Calculated properties

monoclinic Ta2RuSi2 [C2/m] was studied in r²SCAN, where its shortest distance between two atoms equals 2.284 Å.
Within r²SCAN, Ru substituting for Fe in Sr3CaFe4O12 [P4/mmm] (1 in 8) is found to have a lattice constant a of 5.433 Å, a lattice constant c of 7.658 Å, a mean distance from the doped site to its 6 nearest neighbours of 1.931 Å and a change in volume per atom of 2.371 %.
Ag3Zn3Ga2 [C2/m] was studied in HISS, where its calculated band gap equals 0.00 eV.
Within r²SCAN, rhombohedral Mg2Cd3S5 [R-3m] is found to have a lattice constant a of 3.790 Å, a lattice constant c of 46.48 Å, a density of 4.707 g/cm³, a mean distance to the nearest neighbour of 2.663 Å and a shortest distance between two atoms of 2.631 Å.
Within HSE, a 2D slab of monoclinic TaMoS2Te2 [Pm] (thickness of 2 layers) (remark: doubtful) is found to have a work function of 5.21 eV.
Within r²SCAN+D3(BJ), monoclinic Hf3Zr2SSe9 [Cm] (remark: doubtful) is found to have a mean electron effective mass of 0.54 m_e.
orthorhombic Ir2Ni [Pnma] was studied in r²SCAN, where its density of states within about 0.4 eV of the Fermi level equals 1.288 states/eV per atom.
Within HSE, hexagonal BaAlGa3O7 [P6_3] is found to have a calculated band gap of 5.22 eV.
Cd substituting for Mn (next to 4 Nb and 4 Ti) in Ti3NbMn4 [Pmmm] (25% Cd) was studied in r²SCAN (remark: doubtful: the average over energy may be far from the value at the Fermi level itself, and can even change the other way), where its density of states within about 0.4 eV of the Fermi level equals 0.761 states/eV per atom.
Within DFT-LDA, a film with its surfaces parallel to the (100) planes of CsCdAs (slab thickness of about 9 Å, indexed in the ordered cell, As atoms nearest the surface replaced with Sb) is found to have an electron affinity of 2.61 eV.
SrPb2I2Br4 [Pm] was studied in HSE (remark: doubtful), where its hole mass (harmonic mean over directions) equals 1.041 m_e.
Within GGA-PBEsol, gallium-site zinc (Zn_Ga) (7-fold site) in triclinic Ca3Ni3Ga8 [P-1] (1/16 substitution) is found to have a density of states within about 0.4 eV of the Fermi level of 0.370 states/eV per atom.